{"compound": "orthorhombic Mn2CaSrO5", "space_group": "Pmmm", "method": "WC", "magnetization M [μB/atom]": 0.76}